* SrCaMn2Bi2H2 in P4mm: DFT-HSE06 largest atomic moment 4.44 μB, magnetisation 0.00 T